GaN, Mn-Ca pair (Mn_Ga–Ca_Ga), total spin moment of 2 μB in the +1 charge state and 3 μB in the 0 charge state by HSE06 + one-dimensional multiphonon theory (remark: such values missed their lab check badly, and real capture can be far faster) => direct multiphonon hole capture cross-section at 300 K, charge state 0 1.7e-14 cm², direct multiphonon hole capture cross-section at 150 K, charge state 0 2.2e-14 cm², direct multiphonon hole capture cross-section at 450 K, charge state 0 1.4e-14 cm², hole trapping coefficient at 300 K via direct multiphonon emission, trap charge state 0 prior to capture 1.7e-07 cm³/s, local Arrhenius activation energy of the cross-section for capturing a hole at charge 0, near 300 K -0.01 eV
TiN [#225], cleavage along a (100) plane doped with C at N sites, C coverage 2.79 nm⁻², i.e. 1 per 4 surface primitive cells, neutral supercell, 2.12 Å interplanar spacing at the cut, both fracture faces terminated by Ti and N by PBEsol on rescaled r2SCAN geometries (remark: not checked against measurements) => relaxed ΔW_sep per C atom (bulk-to-surface E_seg, negative if embrittling) 0.21 eV, change in relaxed work of separation ΔW_sep/W_sep,0 relative to the pure crystal 3.2 %, relaxed cleavage energy (sum over both faces) 3.07 J m-2
TaN [Fm-3m] by RPBE on rescaled r2SCAN geometries (remark: not checked against measurements) => bulk ballistic conductance per unit area along [1-21] at 300 K 1.62 ×10¹⁵ S/m²
amorphous Ga2O3, Ga atom (bonded to 6 O at 1.84 to 2.18 Å), no defects, quench #7 by r²SCAN (remark: such values missed their lab check; a learned potential made the glass) => NQCC C_Q for Ga-71 -22.6 MHz, quadrupolar asymmetry 0.51
WSe2, recoil event initiated on the selenium sublattice, 2H polytype, bonded to 3 W, 150-atom supercell at 0 K, r2SCAN+rVV10 lattice, recoil along [0.7 0.3 -1 0.48], 31° off a bond direction, passing 0.9 Å from the Se atom 4.6 Å ahead, single trajectory at 67.5 eV recoil by r2SCAN molecular dynamics => displacement of the primary knock-on atom from its lattice site at 6.21 fs 0.78 angstrom, displacement of the primary knock-on atom from its lattice site at 8.09 fs 1.01 angstrom, displacement of the primary knock-on atom from its lattice site at 12.27 fs 1.45 angstrom, displacement of the primary knock-on atom from its lattice site at 18.28 fs 1.97 angstrom, displacement of the primary knock-on atom from its lattice site at 28.27 fs 2.82 angstrom, displacement of the primary knock-on atom from its lattice site at 41.34 fs 3.67 angstrom
aqueous reaction of HCl with ZrF3-NH2 (a model cluster for the oxidised surface of zirconium nitride) that breaks the Zr–N bond, 1 M pre-complexed etchant, +3 explicit H2O, new metal-ligand bond forms first by B3LYP-D4/C-PCM (remark: this method missed its lab check; the metal has fewer neighbors than in many solids, so may react far more easily than its film; the metal may hold too few waters; ωB97M-V's barriers on metals are below measured ones) => Gibbs free energy increase at 25 °C between the two points that define the ωB97M-V barrier 41.8 kJ mol⁻¹
hydrogen-passivated (2×1) reconstruction of the germanium (001) surface, outside the reaction site, reaction F* + H* → HF(g) (recombinative desorption) at facing atoms of two dimer rows (Ge-F and Sn-H), 2.56 nm² simulation cell by transition-state theory on rev-vdW-DF2//r2SCAN+rVV10 (remark: r2SCAN+rVV10 missed its lab check on barriers; a state with two lone dangling bonds may have a lower, spin-polarized form) => log10 of the rate constant in s⁻¹ at 300 °C 0.7, log10 of the rate constant in s⁻¹ at 400 °C 2.6, log10 of the rate constant in s⁻¹ at 500 °C 4.0
reaction Ti(CH3)2Cp2(g) + 1/2 Si2H6(g) → TiSi(s) + 16/7 CpH(g) + 3/2 H2(g) + 4/7 CH4(g) by rev-vdW-DF2 (remark: this method missed its lab check, putting depositions too far uphill) => reaction energy (electronic) 0.45 eV, thermodynamic driving force as ΔG of reaction at 200 °C, each gas at 1 bar -1.46 eV, thermodynamic driving force as ΔG of reaction at 300 °C, each gas at 1 bar -1.82 eV, thermodynamic driving force as ΔG of reaction at 400 °C, each gas at 1 bar -2.18 eV
Si–Si bond cleavage in the silicon cluster model Si(SiH3)3-SiH3 by HF2⁻ in the presence of NH4⁺ in aqueous solution, 3 more waters included explicitly, 1 mol dm⁻³ etchant with its components already associated, proceeds directly with no adduct by ωB97M-V/C-PCM//B3LYP-D4 (remark: this method missed its lab check; the change with temperature is unreliable) => log10 of the per-bond transition state theory rate in s⁻¹ at 80 °C with 1 M preformed etchant complex -9.8
bare C54-TiSi2(001), Al atom (in CH3AlCl2; bonded to C and 2 Cl, and to 2 Si and 2 Ti of the surface) of reacted AlMeCl2 (inserted into a surface bond), coverage 0.64 per nm² by PBEsol ΔSCF on r2SCAN+rVV10 geometries (remark: its lab check passed, but had no case like this; the thin slab distorts; the surface is metastable, as it has a lower form; its calibration, in a metal, may not carry over; other products may be lower) => Al 2p3/2 BE (vs. E_F, one-point calibration to experiment) 74.04 eV
GaSb [#216], recoil event initiated on the antimony sublattice, PKA coordinated by 4 Ga, 144-atom supercell, 0 K, recoil direction [-0.2 -1 -0.57], 29° from the direction to a bonded neighbor, impact parameter 1.3 Å with the Ga atom 2.3 Å ahead, single trajectory, PKA energy 14.3 eV by r2SCAN molecular dynamics => potential energy increase ΔU with respect to the ideal lattice after 78.31 fs 7.06 eV, potential energy increase ΔU with respect to the ideal lattice after 115.21 fs 9.80 eV, potential energy increase ΔU with respect to the ideal lattice after 175.62 fs 11.41 eV, potential energy increase ΔU with respect to the ideal lattice after 258.12 fs 11.56 eV, potential energy increase ΔU with respect to the ideal lattice after 385.62 fs 8.98 eV, potential energy increase ΔU with respect to the ideal lattice after 573.12 fs 8.23 eV
monoclinic ZrO2 [#14], Mg-C pair (Mg_Zr–C_O), charge +1, spin 1/2, on the O site with 3 Zr at a mean 2.09 Å, about C1 symmetry, nucleus: Zr with 7 O at 2.10 to 2.20 Å, 3.36 Å from the atom with the most spin by HSE06 (remark: this charge is never the stable one; the isotropic part is numerically unsure by about 3 MHz; the isotropic part lacks core polarization) => a_iso(⁹¹Zr) -9.23 MHz
GaP, Zn-Zn pair (Zn_Ga–Zn_Ga), charge -1, spin 1/2, about C2v symmetry, nucleus: P with 4 Ga at 2.35 to 2.37 Å, 3.84 Å from the atom with the most spin, mean of 4 alike by HSE06 (remark: probably depends on the cell's size; the isotropic part lacks core polarization) => ³¹P A-tensor principal component of least magnitude -3.00 MHz, median-magnitude eigenvalue of A(³¹P) -3.31 MHz, largest-magnitude principal value of the ³¹P hyperfine tensor 21.5 MHz
ordered Hf0.5Zr0.5O2 [#2], Rh at the Hf position, atomically ordered alloy, each species in equilibrium with its pure elemental phase by r2SCAN with HSE06 band edges (remark: not checked against measurements) => defect formation energy at mid-gap 9.53 eV, most stable charge state with the Fermi level at midgap -1 e
reaction 5 TiCpCl3(g) + 23 SiH4(g) → Ti5Si3(s) + 5 cyclo[CH(SiH3)CHCHCHCH](g) + 15 SiH3Cl(g) + 16 H2(g) by ωB97M(2) with measured sublimation enthalpies and rev-vdW-DF2's formation energy of the solid (remark: the same calculation in ωB97M-V missed its lab check) => Δ_rH(298 K) 4.36 eV
AlSb (F-43m) with a substitutional selenium concentration of 1.1×10²¹ cm⁻³ (6.25% of the antimony sublattice), ordered neutral dopants, undoped-host lattice (r2SCAN+rVV10), site sym. -43m by r²SCAN (remark: not checked against measurements) => interatomic distance from Se averaged over its first nearest neighbors (1NN) 2.606 angstrom, distance of Se from the ideal lattice position 0.00 angstrom, mean nearest-neighbour distance at the substitution site in the pristine host 2.667 angstrom
bare rutile SnO2(110), ordered monolayer of the phosphonic acid C11H25O4P (R-PO(OH)2 → RPO3H* + H*, R = 11-hydroxyundecyl, H* on a surface anion), areal density 3.11 nm⁻², 2-molecule supercell by rev-vdW-DF2 (remark: sensitive to the slab's thickness; a proton has passed between the heads, so the equation gives their average form) => number of gauche defects in the tails 0 per cell, mean number of adsorbate–substrate bonds 1.5 per molecule, average length of the bonds between the molecule's oxygen and surface tin 2.10 angstrom
Sn-O scission by HF(aq) in Sn(CH3)2(OH)-OSn(OH)2CH3 (Sn-oxo resist cluster model), 3 added explicit waters, c(etchant) = 1 mol/L, via initial addition of the new group to the metal by r2SCAN-D4/SMD//B3LYP-D4 (remark: this method missed its lab check; includes the metal's uptake of water; the metal may hold too few waters; forms with a further bridge, which can be much lower, were left out) => reactant-complex free energy at 25 °C, referenced to the free reactants -24.5 kJ mol⁻¹, G(TS1) − ΣG(isolated reactants) at 25 °C (Sn–F bond formation and 3 H transfers) -10.4 kJ mol⁻¹, free energy of intermediate 1 (bond not yet cleaved, new ligand other than water bound to the metal) at 25 °C with respect to the separated reactants -39.5 kJ mol⁻¹, ΔG‡ of TS2 (2 H transfers) measured from the separated reactants at 25 °C -27.8 kJ mol⁻¹, relative Gibbs energy ΔG of INT2 (bond uncleaved, incoming non-water group bound to the metal, 25 °C, separated reactants as zero) -42.2 kJ mol⁻¹, Gibbs free energy of the product complex relative to the separated reactants at 25 °C -29.4 kJ mol⁻¹
pristine Mo(110), N atom (bonded to H, C and Si, and to Mo of the surface; one of 2 alike) of intact adsorbed SiH2(NHtBu)2, coverage = 0.65/nm2 by r2SCAN ΔSCF on r2SCAN+rVV10 geometries (remark: not checked against measurements; at best metastable, as a reacted form is lower) => core-level N 1s binding-energy shift (relative to N bonded to H, C and Si in gaseous SiH2(NHtBu)2, after adding the adsorbate-free surface's work function) -0.15 eV, initial-state part of the N 1s shift (relative to N bonded to H, C and Si in gaseous SiH2(NHtBu)2, after adding the adsorbate-free surface's work function) 2.44 eV, final-state (screening) part of the N 1s shift (relative to N bonded to H, C and Si in gaseous SiH2(NHtBu)2, after adding the adsorbate-free surface's work function) -2.59 eV
C replacing Si near the interface between nitrided SiO2 and the 4H-SiC(11-20) substrate, 0.9 Å into the 4H-SiC from interface 1, at a site bonded to 1 C + 2 N + 1 O by HSE06 (remark: one site in one model) => net spin polarization N↑ − N↓ in charge state 0 0.00 Bohr magnetons, length of the shortest bond formed by the C atom, with O, charge state 0 1.414 angstrom, partial charge of the carbon atom from intrinsic atomic orbitals, charge state 0 0.47 e
4H-SiC [P63mc], Be on Si's site next to Ga on Si's site, 4H polytype, charge -1, on the Si site with 4 C at 1.89 to 1.90 Å by r²SCAN (remark: such values missed their lab check; the ground state's spin is unsure) => initial-state shift in C 1s core-electron binding energy (ΔCEBE) from its perfect-crystal value, for a single atom 1.3 Å from the defect center -0.32 eV, initial-state ΔE_B(C 1s) w.r.t. perfect crystal (avg. of 2 atoms at r = 2.4 Å from defect center, lower-valued of 2 site types at this r) -1.13 eV, initial-state C 1s core-level binding energy shift relative to the pristine crystal, averaged over 2 atoms at 2.4 Å from the defect center (higher value of 2 inequivalent site types at that distance) -0.76 eV, initial-state Si 2p core-level shift (CLS) in binding energy vs. pristine bulk, mean over 2 atoms 2.6 Å from the defect centre -0.68 eV, initial-state shift in Si 2p core-electron binding energy (ΔCEBE) from its perfect-crystal value, for a single atom 2.8 Å from the defect center -0.56 eV, initial-state shift in Si 2p core-electron binding energy (ΔCEBE) from its perfect-crystal value, for a single atom 3.3 Å from the defect center -0.51 eV
otherwise uncovered (110) surface of InSb, reaction PH3(g) + CH3* → PH2* + CH4(g) (exchange with a surface group; the molecule's H atom bonds to the surface group's C atom, and the rest of the molecule stays on the surface) at a surface In atom, H adsorbed on a neighbouring Sb atom, 1.80 nm² slab cell by r2SCAN+rVV10 (remark: not checked against measurements) => forward reaction barrier from the adsorbed state 1.09 eV, ΔE‡ measured from the infinitely separated reactants 0.41 eV, E_a,rev (from adsorbed products) 1.33 eV
amorphous In-Zn mixed oxide with a molar In-to-Zn ratio of 1:1, O atom (bonded to 2 In and 1 Zn at 1.98 to 2.06 Å), no defects, quench #7 by r²SCAN (remark: such values missed their lab check; a learned potential made the glass) => ¹⁷O C_Q 5.42 MHz, quadrupolar asymmetry 0.86
zinc-blende ZnS [F-43m], Al on Zn's site next to interstitial H, in its lowest form at each charge by HSE06 (remark: the pair may not be bound; not checked against measurements) => relaxation volume in charge state +2 with the Fermi level at the valence band maximum 18.7 Å^3, relaxation volume ΔV_rel of the +2 charge state, Fermi energy at the conduction band edge 39.0 Å^3, (dE_f/dε_∥)_min over orientations, (001) biaxial strain, tension positive, q = +2, E_F = E_VBM -85 meV/%, (dE_f/dε_∥)_max over orientations, (001) biaxial strain, tension positive, q = +2, E_F = E_VBM -66 meV/%, lowest slope of formation energy vs. tensile strain among defect orientations, uniaxial stress along [110], charge +2, Fermi level at the valence band maximum -59 meV/%, maximum strain derivative of the defect formation energy over orientations, uniaxial tension along [110], charge state +2, Fermi level at the VBM -27 meV/%